Computed values

DFT-LDA gives TaNbP2 (P-6m2) a density of electronic states g(E) within roughly 0.2 eV on either side of the Fermi level of 0.185 states/eV per atom and a ⟨v_F⟩ of 3.488 10⁵ m/s. rVV10 gives a two-dimensional crystal of titanium(IV) selenide a density of electronic states g(E) within roughly 0.2 eV on either side of the Fermi level of 0.329 states/eV per atom. revPBE gives Ni3CoFe4 (P4mm) (+1.2% equibiaxial strain in (100)) a density of electronic states g(E) within roughly 0.2 eV on either side of the Fermi level of 0.965 states/eV per atom, a spin polarisation near the Fermi level of -55.74 % and a largest single-site spin moment (m_max) of 2.582 μ_B. DFT (PBEsol) predicts that MgCrO2 (R-3m) (remark: not the ground state; doubtful) has a density of electronic states g(E) within roughly 0.2 eV on either side of the Fermi level of 0.442 states/eV per atom and a spin polarisation near the Fermi level of -26.34 %. AM05 gives ZrNb4C2N3 (R-3m) (at 5 GPa) a density of electronic states g(E) within roughly 0.2 eV on either side of the Fermi level of 0.415 states/eV per atom. vdW-DF-cx gives hafnium(IV) telluride (P-3m1) a density of electronic states g(E) within roughly 0.2 eV on either side of the Fermi level of 0.261 states/eV per atom and a ⟨v_F⟩ of 4.530 10⁵ m/s. r2SCAN meta-GGA predicts that ReTaS2Te2 (P-6m2) has a density of electronic states g(E) within roughly 0.2 eV on either side of the Fermi level of 0.738 states/eV per atom. LAK gives Ga3Pd2La (P6/mmm) (+1.2% equibiaxial strain in (10-10)) a density of electronic states g(E) within roughly 0.2 eV on either side of the Fermi level of 0.374 states/eV per atom. rSCAN predicts that L12 AuAg3 has a density of electronic states g(E) within roughly 0.2 eV on either side of the Fermi level of 0.247 states/eV per atom. DFT (PBE) predicts that ReWTe4 (P-6m2) (using the TiReTe4 cell parameters) has a density of electronic states g(E) within roughly 0.2 eV on either side of the Fermi level of 0.450 states/eV per atom. DFT (PBEsol) predicts that fluorite-type Ga2Pt (Fm-3m) has a density of electronic states g(E) within roughly 0.2 eV on either side of the Fermi level of 0.378 states/eV per atom, a ⟨v_F⟩ of 10.69 10⁵ m/s, a G_Hill of 23.66 GPa, a Hill-averaged Young's modulus of 67.00 GPa, an elastic stiffness c11 of 155.5 GPa and an elastic stiffness c12 of 121.7 GPa. DFT (PBEsol) gives Cu3MgS2Se2 (P3m1) a density of electronic states g(E) within roughly 0.2 eV on either side of the Fermi level of 0.790 states/eV per atom. AM05 predicts that ZnCd3Se4 (R-3m) has a density of electronic states g(E) within roughly 0.2 eV on either side of the Fermi level of 0.327 states/eV per atom. DFT (PBE) gives Cd7Sb (P4/mmm) (remark: doubtful) a density of electronic states g(E) within roughly 0.2 eV on either side of the Fermi level of 0.425 states/eV per atom. DFT (PBEsol) predicts that Al4Co (I4/m) ([001] axis strained uniaxially by +0.8%) has a density of electronic states g(E) within roughly 0.2 eV on either side of the Fermi level of 0.474 states/eV per atom, a strain energy per atom of 0.413 meV per atom and a uniaxial stress (+ tensile, − compressive) of 1.185 GPa. r2SCAN+rVV10 predicts that ZnHgMg2O4 (P4/mmm) has a density of electronic states g(E) within roughly 0.2 eV on either side of the Fermi level of 0.086 states/eV per atom.